Calculated properties

According to rev-vdW-DF2, RhCl(CO) on Al/Rh-terminated RhAl(110) in the presence of preadsorbed chlorine (4.0 × 10¹⁴ atoms/cm²) (lateral cell area: 1.01 nm²) (remark: the layer rearranges into a higher form than its reference, and a lower one may exist) has a Rh–Cl bond distance in the adsorbate of 2.32 angstrom.